DFT-PBEsol run on NbInO₂S₂ (space group P2₁, #4), -0.8% isotropic strain within the (001) plane finished: first-shell S bond distance (max.) = 3.160 Å, out-of-plane strain ε_⊥ for the (001) orientation = 0.430 %
r²SCAN+D3(BJ) run on As4SeS (space group Pc), at 2 GPa finished: first-shell S bond distance (max.) = 2.230 Å, volume change = -5.044 %
rev-vdW-DF2 run on HfPtS2Te2 (space group Pm), +2% biaxial strain in the (001) plane finished: first-shell S bond distance (max.) = 2.626 Å, out-of-plane strain ε_⊥ for the (001) orientation = -2.091 %
rev-vdW-DF2 run on Mo₃WS₂Te₆ (space group Imm2, #44), uniaxially strained by -1.5% along [100] finished: first-shell S bond distance (max.) = 2.445 Å, mean lateral strain ε_lat = 0.316 %
DFT-PBEsol run on VSnS4 (space group Cmmm), at 1.5 GPa finished: first-shell S bond distance (max.) = 2.868 Å, volume change = -1.641 %
PBE+D3(BJ) run on Mo₄S₃Se₅ (space group Pm, #6), uniaxially strained by -0.5% along [100] finished: first-shell S bond distance (max.) = 2.404 Å, mean lateral strain ε_lat = 0.095 %
DFT-PBEsol run on V₂SeS (space group Pmmn, #59), +1.6% isotropic strain within the (010) plane finished: first-shell S bond distance (max.) = 2.322 Å, out-of-plane strain ε_⊥ for the (010) orientation = -1.129 %
r²SCAN+D3(BJ) run on ReMo₂TaS₈ (space group P2/m, #10), at a pressure of 4.5 GPa finished: first-shell S bond distance (max.) = 2.428 Å, volume change = -7.150 %